H2O2 adsorbed on Si(100)-(2×1), with one Cl on each dimer atom, coverage 0.85 per nm², intact by rev-vdW-DF2//r2SCAN+rVV10 (remark: not checked against measurements; at best metastable, as a reacted form is lower in r2SCAN+rVV10) → E_ads (negative for stable adsorption) -0.17 eV
adsorbed MoO₂Cl₂ on the hydroxylated (001) surface of monoclinic HfO₂, with 7.6 bridging OH groups per nm², adsorbed as the whole molecule, 0.95 per square nanometre by RPA+rSE@PBEsol//r2SCAN+rVV10 (remark: not checked against measurements) → E_ads (negative for stable adsorption) -2.24 eV
SiBr₃CH₃ on tetragonal WSi₂(112) with Si termination by RPBE//rev-vdW-DF2 (remark: the same calculation in rev-vdW-DF2 missed its lab check) → adsorption energy (negative values indicate binding) 0.26 eV, formation energy (gas-phase reference states: CH₄, SiH₄, HBr, H₂) -1.61 eV
HCOOH adsorbed on Ru(10-15) precovered with 0.6 cymene per nm², 1.69 nm² cell, cymene: p-cymene by optB88-vdW//rev-vdW-DF2 (remark: the same calculation in rev-vdW-DF2 missed its lab check on clean surfaces; an adsorbed state may be short-lived; the search may have missed a lower arrangement of the layer) → adsorption energy (negative values indicate binding) -1.36 eV
H₂S on β-Si₃N₄(0001) with 6.0 Si-H and 6.0 NH per nm², adsorbed as the whole molecule, 0.67 per square nanometre by HSE06-D3//r2SCAN+rVV10 (remark: not checked against measurements) → E_ads (negative for stable adsorption) -0.33 eV
Ti(NMe2)4 adsorbed on a free monolayer of MoS2, with one top S in 16 missing, adsorbed as the whole molecule, 0.72 per square nanometre by r2SCAN+rVV10 (remark: not checked against measurements; the gap nearly closes, so it's sensitive to the cell and method) → E_ads (negative for stable adsorption) -0.78 eV
(3-dimethylaminopropyl)dimethylindium adsorbed on hydroxylated α-Al2O3(0001), with 15.3 bridging OH per nm², adsorbed as the whole molecule, 0.73 per square nanometre by ωB97M-V//r2SCAN+rVV10 (remark: not checked against measurements) → E_ads (negative for stable adsorption) -0.87 eV
CH₂CHCCH(ads) on PtSi(011) (b < a < c setting) with outermost Si layer by r2SCAN+rVV10//rev-vdW-DF2 (remark: the same calculation in rev-vdW-DF2 missed its lab check) → adsorption energy (negative values indicate binding) -3.32 eV, ΔE_form (ref. CH₄(g) and H₂(g)) 4.31 eV
AlMe3 adsorbed on α-cristobalite SiO2(101) with 4.9 F per nm², adsorbed as the whole molecule, 0.61 per square nanometre by RPBE-D3//r2SCAN+rVV10 (remark: not checked against measurements; counts from the monomer, though the vapour can be largely dimers) → E_ads (negative for stable adsorption) -0.38 eV
atomic H adsorbed on GaN(0001), with three Cl for every four top Ga atoms, coverage 0.95 per nm² by RPBE-D3//r2SCAN+rVV10 (remark: not checked against measurements; the slab has an unscreened polarization field; a bond of the surface opens) → E_ads (negative for stable adsorption) -0.98 eV, adsorption energy with respect to 1/2 H₂(g) 1.31 eV
atomic O adsorbed on diamond(111), with one H on each top C atom, surface coverage 1.14 /nm² by HSE06-D3//r2SCAN+rVV10 (remark: not checked against measurements; the gap nearly closes, so it's sensitive to the cell and method; at best metastable, as a reacted form is lower in r2SCAN+rVV10) → E_ads (negative for stable adsorption) -0.13 eV, adsorption energy with respect to 1/2 O₂(g) 2.58 eV
butanal adsorbed on Si0.5Ge0.5(100)-(2×1), with one H on each dimer atom, adsorbed as the whole molecule, 0.82 per square nanometre by HSE06-D3//r2SCAN+rVV10 (remark: not checked against measurements; one random arrangement of the alloy; at best metastable, as a reacted form is lower in r2SCAN+rVV10) → E_ads (negative for stable adsorption) -0.41 eV
CH₃CH(CH₃)NCHCH₃ adsorbed on θ-CuAl₂(001) with Al termination by RPBE//rev-vdW-DF2 (remark: the same calculation in rev-vdW-DF2 missed its lab check) → adsorption energy (negative values indicate binding) -0.86 eV, E_form (ref. CH₄(g), NH₃(g), H₂(g)) 4.38 eV
EtSH adsorbed on bare Co(0001), coverage 1.19 per nm², intact by vdW-DF2 (remark: the same calculation in r2SCAN+rVV10 missed its lab check; at best metastable, as a reacted form is lower in r2SCAN+rVV10) → E_ads (negative for stable adsorption) -0.55 eV
AlHF₂ adsorbed on the Al-terminated Al₃Ta(110) surface by RPBE//rev-vdW-DF2 (remark: the same calculation in rev-vdW-DF2 missed its lab check) → adsorption energy (negative values indicate binding) -1.55 eV, ΔEf (vs. Al(s), HF(g), H₂(g)) -3.63 eV
SiCl₂F₂ on (131)-oriented C54 TiSi₂ with a mixed Si/Ti terminating layer (crystal axes chosen so that a < b < c) by optB88-vdW//rev-vdW-DF2 (remark: the same calculation in rev-vdW-DF2 missed its lab check) → adsorption energy (negative values indicate binding) -0.78 eV, formation energy (gas-phase reference states: HF, SiH₄, HCl, H₂) -5.06 eV